First-principles data

Crystal & Symmetry & Method & Bulk elastic modulus [GPa] \\
\hline
orthorhombic Al4PtCo2 & Imm2 & PBEsol & 154 \\